Calculated properties

| Compound | Symmetry | Method | Mean interband ε″ (800–2500 nm) |
|---|---|---|---|
| orthorhombic N4Ta2Y | Cmcm, orthorhombic | r2SCAN meta-GGA | 3.3 |
| Hf4ZnGe | P4/mcc | r2SCAN meta-GGA | 32 |
| tetragonal Fe2PSiZr | I4mm, tetragonal | r2SCAN meta-GGA | 32 |
| monoclinic Ga4Ge4La3 | P2/m, monoclinic | r2SCAN meta-GGA | 24 |
| trigonal CuMg6Pd10 | P-31m, trigonal | r2SCAN meta-GGA | 32 |
| hexagonal ErSn6V6 | P6/mmm, hexagonal | r2SCAN meta-GGA | 38 |
| MgRhSb | F-43m | r2SCAN meta-GGA | 13 |
| monoclinic OTi5 | C2/c, monoclinic | r2SCAN meta-GGA | 37 |
| monoclinic CF2La6N3 | C2/m, monoclinic | r2SCAN meta-GGA | 11 |
| tetragonal Ag2CeGe2 | I4/mmm, tetragonal | r2SCAN meta-GGA | 31 |
| monoclinic Au8Ti2Zn | C2/m, monoclinic | r2SCAN meta-GGA | 36 |
| W2NiIr | Pmm2 | r2SCAN meta-GGA | 45 |
| Zr6P2O | C2/m | r2SCAN meta-GGA | 37 |
| tetragonal MgPd3Zn2 | P4/mmm, tetragonal | r2SCAN meta-GGA | 23 |
| HfCu5Al7 | Imm2 | r2SCAN meta-GGA | 45 |
| hexagonal RhSb3Zr5 | P63/mcm, hexagonal | r2SCAN meta-GGA | 34 |
| orthorhombic BNb3P | Cmcm, orthorhombic | r2SCAN meta-GGA | 38 |
| tetragonal B2MoTa2 | P4/mbm, tetragonal | r2SCAN meta-GGA | 42 |
| tetragonal AlCoY2 | P4/mmm, tetragonal | r2SCAN meta-GGA | 24 |
| orthorhombic B6Co2IrY2 | Cmmm, orthorhombic | r2SCAN meta-GGA | 36 |
| monoclinic MgZn11Zr | C2/m, monoclinic | r2SCAN meta-GGA | 39 |
| orthorhombic BCaIr | Cmce, orthorhombic | r2SCAN meta-GGA | 23 |
| ZrTi2In | P4/mmm | r2SCAN meta-GGA | 41 |
| orthorhombic AuPdTa | Imm2, orthorhombic | r2SCAN meta-GGA | 21 |